Calculated properties

cubic gallium(III) arsenide (F-43m), Ge substituting for As at the Ga core of the full 60° dislocation, Burgers vector 1/2⟨110⟩, line along ⟨110⟩, glide plane (111), core structure: glide set, with a 5/7 ring and a single period, one defect per 16.0 Å of line | DFT (r2SCAN) | shortest bond length of Ge at the dislocation core in the -1 charge state 2.43 Å | Loewdin partial charge of the germanium atom at the dislocation core, for overall defect charge -1 -0.13 e | distance from the dislocation core center to the most stable site, q = -1 3.4 Å | excess Voronoi volume, in the undecorated dislocation core, of the lowest-energy site for defect charge -1 15.2 %
reaction of GeCl2I2 with HI to form GeClI3 and HCl in the gas phase | CCSD(T)//ωB97X-D3(BJ) (remark: the same calculation in ωB97M-V missed its lab check on activation energies; its basis overbinds saddles with such heavy atoms, so the barrier is probably too low) | enthalpy barrier at 298 K with respect to the free reactants on the singlet potential energy surface 138.0 kJ/mol